{"formula": "rock-salt gallium nitride (001) surface", "case": "8.5 Å film", "xc": "DFT (PBE)", "E_vac − E_CBM [eV]": 4.45, "observed": "GaN (wurtzite, P63mc): electron affinity = 4.1 eV (298 K)"}
{"formula": "tetragonal molybdenum disilicide (110) surface", "case": "6.8 Å film", "xc": "vdW-DF-C09", "surface energy γ [J m-2]": 2.69}
{"formula": "cubic Hg₄TeSe₃", "sg": "P4̄3m, cubic", "xc": "DFT (PBEsol)", "bulk modulus B [GPa]": 49}
{"formula": "triclinic MoTe₄Br", "sg": "P1̄, triclinic", "xc": "PBE+D3(BJ)", "calculated bandgap [eV]": 0.68}